Computed values

At the r2SCAN+SOC level, V2GaB (space group P63/mmc) shows a volume of 12.3 Å³ per atom.
According to HSE06, BaZrHf2O7 (space group C2) (on the lattice of BaZrTi2O7) (remark: doubtful: two programs disagree under PBEsol) has a calculated band gap of 5.56 eV.
At the r2SCAN+SOC level, tetragonal niobium boride Nb₃B₂ (space group P4/mbm, no. 127) shows a formation energy of -0.72 eV per atom.
According to CHGNet 0.3.0 (machine-learned potential), cubic strontium nickel tantalum oxide Sr₂NiTaO₆ (space group Fm-3m, no. 225) (remark: without LO-TO splitting) has a highest zone-center phonon of 843 cm⁻¹.
At the LAK level, trigonal B2 In5 N8 Sc1 (space group P3m1, no. 156) shows a volume of 13.8 Å³ per atom.
According to PBEsol, ZnLi2SiTe4 (space group I-42m) (remark: doubtful) has a hole mass (harmonic mean over directions) of 0.812 m_e.
At the SevenNet-l3i5+D3(BJ) (machine-learned potential) level, rhombohedral Bi2 Se4 Sr3 Te2 (space group R-3m, no. 166) shows a formation energy of -1.29 eV per atom.
At the r2SCAN level, tetragonal tungsten silicide W₃Si₂ (space group P4/mbm, no. 127) shows an elastic constant C33 of 350.2 GPa, an elastic constant C44 of 169.6 GPa, a Poisson's ratio (Hill average) of 0.338, a longitudinal speed of sound in a polycrystal of 5.330 km/s, a transverse speed of sound in a polycrystal of 2.636 km/s and an elastic Debye temperature of 363.2 K.